At the HSE06 hybrid DFT level, Ir on Ge's site in cristobalite-like GeSe2 [I-42d] (remark: spin-orbit coupling matters here, and is left out; less sure for a partly filled d or f shell; the host's gap may be too narrow) shows a transition level above valence band (+1/0) of 0.61 eV, a transition level below conduction band (+1/0) of 1.83 eV, a transition level above valence band (0/-1) of 1.18 eV and a transition level below conduction band (0/-1) of 1.26 eV.
At the r2SCAN meta-GGA level, a zinc divacancy (VZn–VZn) in ZnSe (zinc selenide) (lowest-energy structure taken separately for each charge) (remark: the pair may not be bound; not checked against measurements) shows a transition level above valence band (-3/-4) of 1.85 eV, a pressure coefficient of the transition level's height above the valence band (-3/-4) of 22 meV/GPa and a pressure coefficient of the transition level's depth below the conduction band (-3/-4) of 44 meV/GPa.
According to HSE06 hybrid DFT, nickel at the gallium position (NiGa) in ordered Ga0.75Al0.25P [P-43m, #215] (atomically ordered alloy) (remark: less sure for a partly filled d or f shell; this method missed its lab check) has a transition level above valence band (0/-1) of 0.52 eV, a transition level below conduction band (0/-1) of 1.76 eV, a transition level above valence band (-1/-2) of 1.66 eV and a transition level below conduction band (-1/-2) of 0.63 eV.
At the G₀W₀@r2SCAN + r2SCAN relaxation energies level, argon at an interstitial site (Ar_i) in hafnon (HfSiO4) (remark: the carriers may be the host's own; a lower state may be missing; the guest may have taken a host atom's site; the host's gap may be too narrow; the carriers probably lie mostly on the host's atoms; not converged with the cell's size; not checked against measurements) shows a transition level above valence band (+2/0) of 1.92 eV.